Task: estimate the HSE03 result for RuIn3 (P42/mnm) (+2% biaxial strain in the (110) plane).
Answer: calculated VBM–CBM gap 0.39 eV

Q: What does evGW0@r²SCAN give for Ga6AlAs7 (I-4m2)?
A: The calculated VBM–CBM gap is 1.61 eV.

Task: estimate the DFT (PBEsol) result for half-Heusler CoTiSb (+2.4% biaxial strain in the (001) plane).
Answer: calculated VBM–CBM gap 0.92 eV

Q: What does r²SCAN+D3(BJ) give for Cd<sub>3</sub>CaO<sub>4</sub> (#221)?
A: The calculated VBM–CBM gap is 0.47 eV.

Q: What does PBEsol+DMFT give for GaFe (#221) (on the lattice of FeAl)?
A: The calculated VBM–CBM gap is 0.00 eV.

In experiments on Sc2Se3 (Fddd), the band gap is 2.13 eV.
Q: What does DFT (r2SCAN) give for Sc2Se3 (Fddd)?
A: The calculated VBM–CBM gap is 0.98 eV.

Task: estimate the DD-RSH-CAM result for BaCF (#12).
Answer: calculated VBM–CBM gap 6.59 eV

Task: estimate the DFT (PBEsol) result for Cd<sub>3</sub>Mg<sub>3</sub>Se<sub>5</sub>Te (#156) (-0.8% uniaxial strain along [0001]).
Answer: calculated VBM–CBM gap 0.50 eV